Calculated properties

We ran r2SCAN+rVV10 on the reaction Si-F + HCl → Si-Cl + HF of one molecule with one Si-F bond in fluorosilicate glass (SiOF) with 7% F (modelled as Si36F8O68) (at one 1.58 Å bond picked for a low product, with the attacked Si bonded to 1 F and 3 O, and the leaving F to 1 Si) (remark: this method missed its lab check on reaction energies; the glass is a bond-switching model) and found that its reaction energy (from the free gas and the empty glass, with the by-product removed to the gas, negative if favourable) is 0.46 eV. When an In atom (with a share of the trapped electrons; neighbours O at 2.12, 2.13, 2.21 and 2.27 Å; nearest metal In at 2.83 Å; 1.78 Å from the defect) at an O vacancy holding one H (charge -1; as H on metal; the missing O was bonded to 3 In and 1 Ga; nearest metals In at 1.6 Å, In at 1.8 Å, In at 2.2 Å, Zn at 3.5 Å and Ga at 3.6 Å) in amorphous InGaZnO4 is calculated with r²SCAN (remark: a learned potential made the glass; metals trap two of the electrons, and in HSE06 such forms are almost never as stable as charge +1), the gain of s electrons in the atom's sphere (relative to the same atom without the defect) is 0.07. We ran scalar-relativistic r2SCAN on a pair of neutral Rb and Sn atoms in vacuum (lowest electronic state found, relative to the separate atoms) (remark: not checked against measurements) and found that its interaction energy (0.3 Å apart) is 10911.6 eV, its interaction energy (0.35 Å apart) is 7462.3 eV, its interaction energy (0.4 Å apart) is 5222.4 eV, its interaction energy (0.45 Å apart) is 3689.6 eV, its interaction energy (0.5 Å apart) is 2693.6 eV and its interaction energy (0.6 Å apart) is 1550.1 eV. We ran PBEsol on Hf₀.₅Zr₀.₅O₂:(Al,Ta) in the polar Pca2₁ phase, on 6.25% and 6.25% of cation sites respectively (stress-free, one quasi-random Hf14Zr14Al2Ta2O64 cell) (remark: not checked against measurements) and found that its Hill bulk modulus is 198 GPa and its Hill shear modulus is 101 GPa. When the gas-phase reaction HfF3 → HfF2 + F is calculated with a collision-limit estimate on ωB97M-V//PBE0-D3(BJ) (remark: not checked against measurements), the log10 of an upper bound on the high-pressure rate constant in s⁻¹ (200 °C) is -53.7, the log10 of an upper bound on the high-pressure rate constant in s⁻¹ (300 °C) is -41.4 and the log10 of an upper bound on the high-pressure rate constant in s⁻¹ (400 °C) is -32.8. When gaseous WO⁺ (quartet, cation of: tungsten monoxide) is calculated with ωB97X-D3(BJ), the zero-point energy is 0.072 eV and the harmonic wavenumber is 1164 cm-1. We ran HSE06 on vanadium on Mo's site in free-standing monolayer MoS2 (2H) under 2% biaxial compression (remark: a hybrid suits the metal reservoir poorly; a lower bound, as the guest's own compounds aren't counted; not checked against measurements) and found that its formation energy when neutral (Mo-rich, with V from bcc V) is 0.29 eV and its formation energy when neutral (S-rich, with V from bcc V) is -2.59 eV. When gaseous VI (name: vanadium monoiodide) is calculated with r2SCAN-D4//ωB97X-D3(BJ) (remark: not checked against measurements; a ground state's spin is unsure; probably a little low, as the bonds to iodine come out too short), the anion vertical detachment energy is 1.02 eV. When the band of the bend of OH bonded to two Al (one mode per cell) at the reacting site after the step O-HfCl3* + H2O → O-HfCl2(OH)* + HCl (earlier: HfCl4 binds at O-H and loses Cl as HCl) on hydroxylated α-Al2O3(0001), with 15.3 bridging OH per nm² (1.4 nm² cell) is calculated with PBEsol (remark: such values missed their lab check in r2SCAN+rVV10; the product may have lower forms), the harmonic wavenumber is 969 cm-1. We ran scalar-relativistic CCSD(T) on a pair of neutral Se and Sr atoms in vacuum (lowest electronic state found, relative to the separate atoms) (remark: not checked against measurements) and found that its interaction energy (0.8 Å apart) is 393.7 eV, its interaction energy (0.9 Å apart) is 255.4 eV, its interaction energy (1 Å apart) is 170.8 eV, its interaction energy (1.1 Å apart) is 115.3 eV, its interaction energy (1.2 Å apart) is 77.96 eV and its interaction energy (1.3 Å apart) is 52.68 eV. We ran rev-vdW-DF2 on Si-terminated hexagonal MoSi₂(101̄1) with adsorbed Mo(CO)₃ and found that its net Bader charge on the adsorbate is 0.00 e, its work function change on adsorption (one adsorbate per 1.07 nm²) is 0.46 eV and its highest harmonic wavenumber of the adsorbate is 1994 cm-1. When an extra Ru atom in amorphous Si3N4 (Fermi level at mid-gap) is calculated with HSE06 on r2SCAN geometries (remark: not checked against measurements; a learned potential made the glass; the guest binds to a flaw of the glass in some cells), the most stable charge state is 0.00 e. We ran scalar-relativistic ωB97M-V on a pair of neutral Ca and La atoms in vacuum (lowest electronic state found, spin-unrestricted) (remark: unlike r2SCAN's) and found that its net number of unpaired spins (0.4 Å apart) is 3, its net number of unpaired spins (0.45 Å apart) is 3, its net number of unpaired spins (2 Å apart) is 1, its net number of unpaired spins (2.2 Å apart) is 1 and its net number of unpaired spins (2.4 Å apart) is 1. When the second transition state in the aqueous cleavage of the Y-O bond of Y(OH)2(H2O)-OY(OH)2(H2O) (a cluster model of Y2O3) by H2O2 (keeping its O-O bond) (3 further explicit waters, etchant at 1 mol/L, a path on which the metal first binds the new group; at this point: 2 H transfers) is calculated with ωB97M-V/SMD//B3LYP-D4, the Y-O Wiberg bond order (bond to the leaving group) is 0.49, the intrinsic atomic orbital charge on the central Y is 1.42 e and the intrinsic atomic orbital charge on the leaving O is -0.82 e. We ran r2SCAN+rVV10 on the reaction GeH4(g) + Cl* → H* + GeH3Cl(g) (exchange with a surface group; the two bonds swap partners) at a surface Ge atom on Cl/Ge(001)-(2×1) (2.56 nm² cell) and found that its zero-point correction to the activation barrier (from the adsorbed state) is -0.03 eV, its zero-point correction to the transition-state energy (relative to the separated reactants) is 0.00 eV, its zero-point correction to the adsorption energy before reaction is 0.03 eV and its zero-point correction to the reaction energy (from the separated reactants to the separated products) is 0.02 eV. We ran r2SCAN-D4//ωB97X-D3(BJ) on the gas-phase dissociative ionization e⁻ + SnCl3(NiPr2) → SnCl3⁺ + NiPr2 + 2 e⁻ (remark: not checked against measurements) and found that its thermochemical threshold energy at 0 K is 10.97 eV. When the reaction F(g) → F(surface) on molybdenum (110) surface, bare before adsorption, with 3.6 × 10¹⁴ F atoms/cm² adsorbed (0.84 nm² cell) is calculated with r2SCAN+rVV10 (remark: this method missed its lab check), the mean reaction energy (from zero up to this coverage) is -5.23 eV. When amorphous SiO₂ (densified) containing one interstitial Zn atom (charge +1, Fermi level at mid-gap, mean over cells' lowest sites) is calculated with HSE06 on r2SCAN geometries (remark: not checked against measurements; the glass is a bond-switching model), the solution energy (against a free Zn atom) is 0.75 eV. We ran ωB97M-V//ωB97X-D3(BJ) on gas-phase fragmentation of the AsH₂(OH)⁻ anion to AsH₂⁻ and neutral OH (remark: not checked against measurements; more diffuse functions might bind the anion more; the ion is at best metastable) and found that its dissociation energy at 0 K is 1.61 eV. When Lu4NiGa12 (space group Im-3m) (r2SCAN structure) is calculated with r2SCAN + Boltzmann transport with a constant mean free path (remark: not checked against measurements), the transverse orbital magnetoresistance Δρ/ρ (averaged over three axes, with field times mean free path at 100 T nm) is 11 %, the transverse orbital magnetoresistance Δρ/ρ (averaged over three axes, with field times mean free path at 1000 T nm) is 280 %, the longitudinal orbital magnetoresistance Δρ/ρ (averaged over three axes, with field times mean free path at 100 T nm) is 6.9 % and the longitudinal orbital magnetoresistance Δρ/ρ (averaged over three axes, with field times mean free path at 1000 T nm) is 48 %. When In(EtCp) adsorbed on α-cristobalite SiO2(101) with 4.9 single silanols per nm² (coverage 0.61 per nm², intact) is calculated with r2SCAN+rVV10 (remark: this method missed its lab check), the adsorption energy (negative if bound) is -0.76 eV. When polar Pca2₁ HfO₂ containing Mg on 3.12% of cation sites together with compensating O-site vacancies on 1.56% of O sites ((111) film at -2% biaxial strain, one quasi-random Hf31MgO63 cell, lowest unconstrained path found for polarization reversal in 32 formula units) is calculated with r2SCAN+rVV10 (remark: not checked against measurements), the switching barrier is 29.3 meV per formula unit. When a Zn atom (bonded to 4 O; 2.33 Å from the defect) at interstitial H (charge -1; as a hydroxyl; nearest metals In at 2.3 Å, Zn at 2.3 Å, In at 2.4 Å, In at 2.5 Å and In at 2.9 Å) in amorphous In-Zn oxide (In:Zn = 2:1) is calculated with HSE06 on r2SCAN geometries (remark: such values missed their lab check; a learned potential made the glass; it may ionize in a larger cell; metals trap two of the electrons, and in HSE06 such forms are almost never as stable as charge +1; includes a lasting rearrangement of the glass), the quadrupole coupling C_Q of ⁶⁷Zn is 18.1 MHz. When the gas-phase dissociation AlBrI⁻ → AlI + Br⁻ is calculated with ωB97M-V//ωB97X-D3(BJ) (remark: not checked against measurements), the dissociation energy at 0 K is 1.65 eV. We ran r²SCAN on the fcc Cu Σ13 (320)[001] symmetric tilt grain boundary containing Mn (substituting for Cu 1.7 Å from the boundary plane, one solute atom per 0.69 nm²) (remark: this method missed its lab check) and found that its segregation energy from a substitutional site in bulk Cu (negative if bound) is -0.15 eV. We ran TASK on fluorite-type AuGa₂ (remark: not checked against measurements) and found that its product ρλ of resistivity and mean free path (constant mean free path) is 11.1 ×10⁻¹⁶ Ω m². When the SiFN(CH₃)₂_ads → N(CH₃)₂_ads + SiF_ads step on the Ru/Si-terminated surface of CsCl-type RuSi(110) is calculated with optB88-vdW//rev-vdW-DF2 (remark: not checked against measurements), the reaction energy (each species adsorbed separately) is 0.94 eV. When CH₃C(CH₂)CH₃ ligand detachment from Ir(CH₃C(CH₂)CH₃)F₅* to give IrF₅* and CH₃C(CH₂)CH₃* on the Al/Ir termination of IrAl(110) is calculated with harmonic transition-state theory on RPBE//rev-vdW-DF2 (remark: the path may rise further; only an estimate, as no saddle converged), the log10 of the forward rate constant in s⁻¹ (200 °C) is 9.8, the log10 of the forward rate constant in s⁻¹ (300 °C) is 10.3, the log10 of the forward rate constant in s⁻¹ (400 °C) is 10.6 and the log10 of the backward rate constant in s⁻¹ (300 °C, per site at unit coverages) is 6.4. When an isolated pair of neutral Ne and Pb atoms (lowest electronic state found, the interaction energy over the bare nuclei's repulsion) is calculated with scalar-relativistic r2SCAN (remark: not checked against measurements), the screening function (0.25 Å apart) is 0.167, the screening function (0.3 Å apart) is 0.129, the screening function (0.35 Å apart) is 0.102, the screening function (0.4 Å apart) is 0.0818, the screening function (0.45 Å apart) is 0.0663 and the screening function (0.5 Å apart) is 0.0539. We ran r²SCAN on Ru (ruthenium) (space group P6₃/mmc, no. 194) (in shear on (10-10) along [-12-10], other stresses relaxed) and found that its lowest phonon frequency (over a small supercell's wavevectors without the translations, negative if imaginary, at 10.5% shear strain) is 1.58 THz. We ran r2SCAN-D4//ωB97X-D3(BJ) on the electron-induced dipolar dissociation of gaseous PO₂(OH) into O⁻ and PO(OH)⁺ (remark: not checked against measurements) and found that its thermochemical threshold energy at 0 K is 14.28 eV. When a C atom (in CH3; bonded to 3 H, and to Al of the surface) of reacted InMe3 (split into C2H6In (on Al) and CH3 (on Al)) on Al(111) (clean surface) (coverage 0.91 per nm²) is calculated with r2SCAN ΔSCF on r2SCAN+rVV10 geometries (remark: not checked against measurements; other products may be lower), the core-level C 1s binding-energy shift (relative to C bonded to 3 H and In in gaseous InMe3, after adding the adsorbate-free surface's work function) is -2.17 eV, the initial-state part of the C 1s shift (relative to C bonded to 3 H and In in gaseous InMe3, after adding the adsorbate-free surface's work function) is -0.02 eV and the final-state (screening) part of the C 1s shift (relative to C bonded to 3 H and In in gaseous InMe3, after adding the adsorbate-free surface's work function) is -2.15 eV.